crystal  symmetry  system  functional  remark  result
4H-SiC  -  Co$_{Si}$ defect, 4H, hexagonal silicon site, +1 charge state, defect density 1e20 cm⁻³, electron-phonon scattering neglected, isotropic average  r2SCAN + T-matrix and Boltzmann transport  this method missed its lab check on dopants that give free carriers  phonon thermal conductivity at 300 K with the defect's mass mismatch but unchanged force constants 270 W/(m·K)
AlAs  -  Zr$_{Al}$ defect, q = +1, n$_{def}$ = 1 × 10²⁰ cm⁻³, no scattering by free carriers  PBEsol (partly with r2SCAN force constants) + T-matrix and Boltzmann transport  the same calculation in r2SCAN missed its lab check on dopants that give free carriers; the defect's scattering is probably a little low  κ$_L$ (300 K, boundary MFP 20 nm) 5.83 W/(m·K); κ$_L$ (300 K, boundary MFP 100 nm) 11.0 W/(m·K); κ$_L$ (300 K, boundary MFP 1000 nm) 17.8 W/(m·K)
MgO  -  K$_{Mg}$ defect, defects of charge -1, ignoring scattering from mobile carriers  r2SCAN + T-matrix and Boltzmann transport  this method missed its lab check on dopants that give free carriers; the defect's scattering is probably a little low  lattice thermal conductivity (LTC) with 1 × 10^17 defects/cm^3 at T = 300 K 53.8 W/(m·K); κ$_L$ at 300 K with 1 × 10¹⁸ defects/cm³ 53.6 W/(m·K); κ$_L$ at 300 K with 1 × 10¹⁹ defects/cm³ 51.8 W/(m·K); κ$_{ph}$ (T = 300 K, N$_{def}$ = 1 × 10²⁰ cm⁻³) 42.4 W/(m·K); lattice thermal conductivity κ$_L$ (300 K, 1e21 defects/cm³) 23.6 W/(m·K)
diamond cubic Si  Fd-3m  Au on Si's site, charge +1, no free-carrier scattering  r2SCAN + T-matrix and Boltzmann transport  this method missed its lab check on dopants that give free carriers; rough, as its electronic state depends on the k-points; rough, as an atom is too loosely held to be harmonic; sensitive to a small gap between the defect's levels  lattice thermal conductivity (LTC) with 1 × 10^17 defects/cm^3 at T = 300 K 149 W/(m·K); κ$_L$ at 300 K with 1 × 10¹⁸ defects/cm³ 124 W/(m·K); κ$_L$ at 300 K with 1 × 10¹⁹ defects/cm³ 79.4 W/(m·K); κ$_{ph}$ (T = 300 K, N$_{def}$ = 1 × 10²⁰ cm⁻³) 27.2 W/(m·K); lattice thermal conductivity κ$_L$ (300 K, 1e21 defects/cm³) 4.94 W/(m·K)
monoclinic Ga$_2$O$_3$  -  F$_{O}$ defect, O_3c site (2 oct. Ga nearest neighbors), charge +1 e, w/o free-carrier scattering, directional avg.  r2SCAN + T-matrix and Boltzmann transport  this method missed its lab check on dopants that give free carriers; the defect's scattering is probably a little low  lattice thermal conductivity (LTC) with 1 × 10^17 defects/cm^3 at T = 300 K 18.7 W/(m·K); κ$_L$ at 300 K with 1 × 10¹⁸ defects/cm³ 18.7 W/(m·K); κ$_L$ at 300 K with 1 × 10¹⁹ defects/cm³ 18.6 W/(m·K); κ$_{ph}$ (T = 300 K, N$_{def}$ = 1 × 10²⁰ cm⁻³) 17.6 W/(m·K); lattice thermal conductivity κ$_L$ (300 K, 1e21 defects/cm³) 13.3 W/(m·K)
α-Al$_2$O$_3$  -  Ga$_{Al}$ defect, charge state -2, off-center Ga, free-carrier scattering neglected, defect concentration 1×10²⁰ cm⁻³, directionally averaged  r2SCAN + T-matrix and Boltzmann transport  this method missed its lab check on dopants that give free carriers; the defect's scattering is probably a little low; may not be converged in the phonon mesh  κ$_L$ (300 K, boundary MFP 20 nm) 10.1 W/(m·K); κ$_L$ (300 K, boundary MFP 100 nm) 15.2 W/(m·K); κ$_L$ (300 K, boundary MFP 1000 nm) 21.8 W/(m·K)
GaP  -  La$_{Ga}$ defect, uncharged defects, concentration 1×10^20 cm^-3  PBEsol (partly with r2SCAN force constants) + T-matrix and Boltzmann transport  the same calculation in r2SCAN missed its lab check; from a small supercell, whose images affect the defect strongly; rough, as an atom is too loosely held to be harmonic  κ$_L$ (300 K, boundary MFP 20 nm) 5.91 W/(m·K); κ$_L$ (300 K, boundary MFP 100 nm) 11.5 W/(m·K); κ$_L$ (300 K, boundary MFP 1000 nm) 17.6 W/(m·K)
GaAs  -  La$_{Ga}$ defect, charge-neutral defect, La displaced from the lattice site after relaxation  PBEsol (partly with r2SCAN force constants) + T-matrix and Boltzmann transport  the same calculation in r2SCAN missed its lab check; from a small supercell, whose images affect the defect strongly  lattice thermal conductivity (LTC) with 1 × 10^17 defects/cm^3 at T = 300 K 35.8 W/(m·K); κ$_L$ at 300 K with 1 × 10¹⁸ defects/cm³ 34.5 W/(m·K); κ$_L$ at 300 K with 1 × 10¹⁹ defects/cm³ 28.3 W/(m·K); κ$_{ph}$ (T = 300 K, N$_{def}$ = 1 × 10²⁰ cm⁻³) 15.3 W/(m·K); lattice thermal conductivity κ$_L$ (300 K, 1e21 defects/cm³) 5.67 W/(m·K)
monoclinic HfO2  P21/c  F on O's site, threefold O site, charge +1, no free-carrier scattering, 1e20 defects/cm³, averaged over directions  PBEsol (partly with r2SCAN force constants) + T-matrix and Boltzmann transport  the same calculation in r2SCAN missed its lab check on dopants that give free carriers; the host's anharmonic force constants fit less well than usual  phonon thermal conductivity at 300 K with the defect's mass mismatch but unchanged force constants 13.1 W/(m·K)
GaInZnO$_4$  R3m, #160  Zr$_{In}$ defect, ordered cell, q = +1, no phonon-electron scattering, n$_{def}$ = 1e20 cm⁻³, isotropic average  HSE06 (partly with r2SCAN force constants) + T-matrix and Boltzmann transport  the same calculation in r2SCAN missed its lab check on dopants that give free carriers; the defect's scattering is probably a little low; the change in the bonds probably reaches beyond the atoms calculated; the real, disordered material conducts heat much less well  κ$_L$ (300 K, boundary MFP 20 nm) 5.58 W/(m·K); κ$_L$ (300 K, boundary MFP 100 nm) 9.94 W/(m·K); κ$_L$ (300 K, boundary MFP 1000 nm) 16.7 W/(m·K)
wurtzite AlN  P63mc  interstitial H, charge +1, no free-carrier scattering, 1e20 defects/cm³, averaged over directions  r2SCAN + T-matrix and Boltzmann transport  this method missed its lab check on dopants that give free carriers; the defect's scattering is probably a little low; rough, as an atom is too loosely held to be harmonic  κ$_L$ (300 K, massless defect, IFC perturbation only) 138 W/(m·K)
rutile SnO2  P42/mnm  Al on Sn's site, charge -1, no free-carrier scattering, 1e20 defects/cm³, averaged over directions  PBEsol (partly with r2SCAN force constants) + T-matrix and Boltzmann transport  the same calculation in r2SCAN missed its lab check on dopants that give free carriers; the defect's scattering is probably a little low  κ$_L$ (300 K, boundary MFP 20 nm) 9.50 W/(m·K); κ$_L$ (300 K, boundary MFP 100 nm) 16.9 W/(m·K); κ$_L$ (300 K, boundary MFP 1000 nm) 25.6 W/(m·K)
bixbyite In2O3  Ia-3  V on In's site, C2-symmetric In site, charge +2, no free-carrier scattering, 1e20 defects/cm³  r2SCAN + T-matrix and Boltzmann transport  this method missed its lab check on dopants that give free carriers  phonon thermal conductivity at 300 K with the defect's mass mismatch but unchanged force constants 13.1 W/(m·K)
β-Si$_3$N$_4$  -  Sn$_{Si}$ defect, direction-averaged value for charge-neutral defects  HSE06 (partly with r2SCAN force constants) + T-matrix and Boltzmann transport  the same calculation in r2SCAN missed its lab check; may not be converged in the phonon mesh; this method makes the pure crystal's conductivity far too high  lattice thermal conductivity (LTC) with 1 × 10^17 defects/cm^3 at T = 300 K 203 W/(m·K); κ$_L$ at 300 K with 1 × 10¹⁸ defects/cm³ 194 W/(m·K); κ$_L$ at 300 K with 1 × 10¹⁹ defects/cm³ 148 W/(m·K); κ$_{ph}$ (T = 300 K, N$_{def}$ = 1 × 10²⁰ cm⁻³) 69.2 W/(m·K)
Ge  -  B$_{i}$ defect, q = +1, n$_{def}$ = 1 × 10²⁰ cm⁻³, no scattering by free carriers  r2SCAN + T-matrix and Boltzmann transport  this method missed its lab check on dopants that give free carriers  κ$_L$ (300 K, massless defect, IFC perturbation only) 41.5 W/(m·K)
wurtzite BeO  P63mc  vacancy on O's site, charge +2, no free-carrier scattering, 1e20 defects/cm³, averaged over directions  HSE06 (partly with r2SCAN force constants) + T-matrix and Boltzmann transport  the same calculation in r2SCAN missed its lab check on dopants that give free carriers; the defect's scattering is probably a little low; a lower structure may have been missed; this charge state may not be the stable one  κ$_L$ (300 K, boundary MFP 20 nm) 40.6 W/(m·K); κ$_L$ (300 K, boundary MFP 100 nm) 82.0 W/(m·K); κ$_L$ (300 K, boundary MFP 1000 nm) 130 W/(m·K)
AlSb  -  Sn$_{Sb}$ defect, defects of charge -1, ignoring scattering from mobile carriers  r2SCAN + T-matrix and Boltzmann transport  this method missed its lab check on dopants that give free carriers; the defect's scattering is probably a little low; the change in the bonds probably reaches beyond the atoms calculated  lattice thermal conductivity (LTC) with 1 × 10^17 defects/cm^3 at T = 300 K 62.8 W/(m·K); κ$_L$ at 300 K with 1 × 10¹⁸ defects/cm³ 62.7 W/(m·K); κ$_L$ at 300 K with 1 × 10¹⁹ defects/cm³ 61.4 W/(m·K); κ$_{ph}$ (T = 300 K, N$_{def}$ = 1 × 10²⁰ cm⁻³) 52.9 W/(m·K); lattice thermal conductivity κ$_L$ (300 K, 1e21 defects/cm³) 32.3 W/(m·K)
zinc blende BP  F$\bar{4}$3m, #216  H$_{i}$ defect, q = +1, n$_{def}$ = 1 × 10²⁰ cm⁻³, no scattering by free carriers  r2SCAN + T-matrix and Boltzmann transport  this method missed its lab check on dopants that give free carriers; rough, as an atom is too loosely held to be harmonic; its structure depends on the supercell's size  κ$_L$ (300 K, boundary MFP 20 nm) 29.2 W/(m·K); κ$_L$ (300 K, boundary MFP 100 nm) 69.6 W/(m·K); κ$_L$ (300 K, boundary MFP 1000 nm) 123 W/(m·K)
diamond (C)  -  B$_{i}$ defect, charge-neutral, 1 unpaired spin  PBEsol (partly with r2SCAN force constants) + T-matrix and Boltzmann transport  the same calculation in r2SCAN missed its lab check; leaves out scattering by the defect's spin or reorientation; from a small supercell, whose images affect the defect strongly  lattice thermal conductivity (LTC) with 1 × 10^17 defects/cm^3 at T = 300 K 2300 W/(m·K); κ$_L$ at 300 K with 1 × 10¹⁸ defects/cm³ 2170 W/(m·K); κ$_L$ at 300 K with 1 × 10¹⁹ defects/cm³ 1540 W/(m·K); κ$_{ph}$ (T = 300 K, N$_{def}$ = 1 × 10²⁰ cm⁻³) 636 W/(m·K); lattice thermal conductivity κ$_L$ (300 K, 1e21 defects/cm³) 220 W/(m·K)
monoclinic ZrO$_2$  P2$_1$/c, #14  C$_{Zr}$ defect, neutral, off-site C, vacancy–interstitial-like, directionally averaged  r2SCAN + T-matrix and Boltzmann transport  this method missed its lab check; the host's anharmonic force constants fit less well than usual  lattice thermal conductivity (LTC) with 1 × 10^17 defects/cm^3 at T = 300 K 10.8 W/(m·K); κ$_L$ at 300 K with 1 × 10¹⁸ defects/cm³ 10.7 W/(m·K); κ$_L$ at 300 K with 1 × 10¹⁹ defects/cm³ 10.4 W/(m·K); κ$_{ph}$ (T = 300 K, N$_{def}$ = 1 × 10²⁰ cm⁻³) 8.11 W/(m·K); lattice thermal conductivity κ$_L$ (300 K, 1e21 defects/cm³) 4.01 W/(m·K)
zinc-blende GaSb  F-43m  F on Sb's site, neutral, F relaxed off the site, like an interstitial beside a vacancy  r2SCAN + T-matrix and Boltzmann transport  this method missed its lab check  lattice thermal conductivity (LTC) with 1 × 10^17 defects/cm^3 at T = 300 K 36.1 W/(m·K); κ$_L$ at 300 K with 1 × 10¹⁸ defects/cm³ 35.0 W/(m·K); κ$_L$ at 300 K with 1 × 10¹⁹ defects/cm³ 27.6 W/(m·K); κ$_{ph}$ (T = 300 K, N$_{def}$ = 1 × 10²⁰ cm⁻³) 12.5 W/(m·K); lattice thermal conductivity κ$_L$ (300 K, 1e21 defects/cm³) 4.06 W/(m·K)
ZnO  -  F$_{O}$ defect, q = +1, defect density 1×10²⁰ cm⁻³, without phonon-carrier scattering, orientational average  HSE06 (partly with r2SCAN force constants) + T-matrix and Boltzmann transport  the same calculation in r2SCAN missed its lab check on dopants that give free carriers; the defect's scattering is probably a little low  κ$_L$ (300 K, boundary MFP 20 nm) 9.67 W/(m·K); κ$_L$ (300 K, boundary MFP 100 nm) 18.5 W/(m·K); κ$_L$ (300 K, boundary MFP 1000 nm) 31.6 W/(m·K)
zinc blende Ge$_{0.5}$Si$_{0.5}$  -  Br$_{Ge}$ defect, ordered model, q = +1, without phonon-carrier scattering  HSE06 (partly with r2SCAN force constants) + T-matrix and Boltzmann transport  the same calculation in r2SCAN missed its lab check on dopants that give free carriers; rough, as its electronic state depends on the k-points; the real, disordered material conducts heat much less well; rough, as an atom is too loosely held to be harmonic  lattice thermal conductivity (LTC) with 1 × 10^17 defects/cm^3 at T = 300 K 131 W/(m·K); κ$_L$ at 300 K with 1 × 10¹⁸ defects/cm³ 118 W/(m·K); κ$_L$ at 300 K with 1 × 10¹⁹ defects/cm³ 81.7 W/(m·K); κ$_{ph}$ (T = 300 K, N$_{def}$ = 1 × 10²⁰ cm⁻³) 35.9 W/(m·K); lattice thermal conductivity κ$_L$ (300 K, 1e21 defects/cm³) 12.3 W/(m·K)
cubic BAs  -  W$_{B}$ defect, net charge -1, off-centre W in the optimised geometry, akin to an interstitial with an adjacent vacancy, scattering by mobile carriers omitted  HSE06 (partly with r2SCAN force constants) + T-matrix and Boltzmann transport  the same calculation in r2SCAN missed its lab check on dopants that give free carriers; rough, as its electronic state depends on the k-points; rough, as it relaxed to another structure than r2SCAN's; that move may be an artifact of one k-point  lattice thermal conductivity (LTC) with 1 × 10^17 defects/cm^3 at T = 300 K 1510 W/(m·K); κ$_L$ at 300 K with 1 × 10¹⁸ defects/cm³ 945 W/(m·K); κ$_L$ at 300 K with 1 × 10¹⁹ defects/cm³ 264 W/(m·K); κ$_{ph}$ (T = 300 K, N$_{def}$ = 1 × 10²⁰ cm⁻³) 73.1 W/(m·K)
zinc-blende AlP  F-43m  Cu on Al's site, charge -2, no free-carrier scattering, 1e20 defects/cm³  PBEsol (partly with r2SCAN force constants) + T-matrix and Boltzmann transport  the same calculation in r2SCAN missed its lab check on dopants that give free carriers; the defect's scattering is probably a little low  κ$_L$ (300 K, boundary MFP 20 nm) 8.95 W/(m·K); κ$_L$ (300 K, boundary MFP 100 nm) 17.2 W/(m·K); κ$_L$ (300 K, boundary MFP 1000 nm) 29.2 W/(m·K)
GaN  -  isotropic average  HSE06 (partly with r2SCAN force constants) + Boltzmann transport (3- and 4-phonon scattering)  only informally compared with measurements  lattice thermal conductivity at 300 K without isotope scattering 321 W/(m·K)
InP  -  Na$_{In}$ defect, q = -2, n$_{def}$ = 1 × 10²⁰ cm⁻³, no scattering by free carriers  r2SCAN + T-matrix and Boltzmann transport  this method missed its lab check on dopants that give free carriers  phonon thermal conductivity at 300 K with the defect's mass mismatch but unchanged force constants 34.9 W/(m·K)
InAs  -  Mg$_{In}$ defect, defects of charge -1, ignoring scattering from mobile carriers  PBEsol (partly with r2SCAN force constants) + T-matrix and Boltzmann transport  the same calculation in r2SCAN missed its lab check on dopants that give free carriers; the defect's scattering is probably a little low; the change in the bonds probably reaches beyond the atoms calculated; the host's gap nearly or wholly closes in this functional  lattice thermal conductivity (LTC) with 1 × 10^17 defects/cm^3 at T = 300 K 20.8 W/(m·K); κ$_L$ at 300 K with 1 × 10¹⁸ defects/cm³ 20.7 W/(m·K); κ$_L$ at 300 K with 1 × 10¹⁹ defects/cm³ 19.7 W/(m·K); κ$_{ph}$ (T = 300 K, N$_{def}$ = 1 × 10²⁰ cm⁻³) 14.8 W/(m·K); lattice thermal conductivity κ$_L$ (300 K, 1e21 defects/cm³) 7.17 W/(m·K)